reaction MoCp(CO)2* → Mo(CO)2* + (Cp)* on Mo(110) precovered with 11.4 O per nm², supercell area of 1.75 nm²
functional: RPBE//rev-vdW-DF2
remark: the layer rearranges into a higher form than its reference, and a lower one may exist; the layer has a lower arrangement that the search missed; the barrier may be far too high, as the path may not begin at the reactant's lowest pose
reverse activation barrier from the separately adsorbed products: 1.85 eV

the reaction Co(tmeda)Cl* → CoCl* + tmeda* on Co/Si-terminated CoSi(100) precovered with 15.4 Si per nm², 1.56 nm² cell, tmeda: tetramethylethylenediamine
functional: RPBE//rev-vdW-DF2
remark: the surface itself rearranges; the layer rearranges into a higher form than its reference, and a lower one may exist; an adsorbed state may be short-lived; the saddle has no imaginary mode on a rigid slab; the layer is metastable; a lower path, on which other bonds change too, may exist; DFT didn't follow the whole path; the saddle is mainly another motion than the bond's breaking
reverse activation barrier from the separately adsorbed products: 0.41 eV

reaction CN* → C* + N* on Si-terminated CoSi2(111) precovered with 16.1 Si per nm², supercell area of 1.12 nm²
functional: RPBE//rev-vdW-DF2
remark: the surface itself rearranges; the saddle has no imaginary mode on a rigid slab; the products may have a lower form, or attract
reverse activation barrier from the separately adsorbed products: 0.52 eV

the reaction H2* → 2 H* on Rh(211) precovered with 15.0 H per nm², 1.07 nm² cell
functional: optB88-vdW//rev-vdW-DF2
remark: the same calculation in rev-vdW-DF2 missed its lab check on clean surfaces' barriers; getting through the layer probably has a higher barrier
reverse activation barrier from the separately adsorbed products: 0.66 eV
energy of the transition state relative to the gas-phase reactant: 0.08 eV

H2* → 2 H* on acac-precovered Ru(0001) (1.9 acac/nm²), 1.59 nm² cell, acac: acetylacetonate
functional: r²SCAN+rVV10//rev-vdW-DF2
remark: the same calculation in rev-vdW-DF2 missed its lab check on clean surfaces' barriers
reverse activation barrier from the separately adsorbed products: 0.96 eV
energy of the transition state relative to the gas-phase reactant: -0.37 eV

the reaction H2O* → OH* + H* on Ir(111) precovered with 9.7 O per nm², 1.03 nm² cell
functional: RPBE//rev-vdW-DF2
remark: the layer rearranges into a higher form than its reference, and a lower one may exist; the search may have missed a lower arrangement of the layer
reverse activation barrier from the separately adsorbed products: 0.29 eV
energy of the transition state relative to the gas-phase reactant: 1.55 eV
energy of the transition state less that on the clean surface, both relative to the gas: 0.76 eV

the reaction Mo(N(CH3)2)4* → Mo(N(CH3)2)3* + N(CH3)2* on Si-terminated tetragonal MoSi2(112) precovered with 15.7 Si per nm², 1.65 nm² cell
functional: RPBE//rev-vdW-DF2
remark: the surface itself rearranges; an adsorbed state may be short-lived; the layer rearranges into a lower form than its reference; the barrier may be too high, as the path starts above the reactants' lowest state; the search may have missed a lower arrangement of the layer; the layer is metastable
reverse activation barrier from the separately adsorbed products: 2.45 eV

reaction Al(Cp)* → Al* + (Cp)* on Al-terminated θ-CuAl2(001) precovered with 10.9 Al per nm², supercell area of 1.46 nm²
functional: optB88-vdW//rev-vdW-DF2
remark: the same calculation in rev-vdW-DF2 missed its lab check on clean surfaces' barriers; an adsorbed state may be short-lived
reverse activation barrier from the separately adsorbed products: 0.71 eV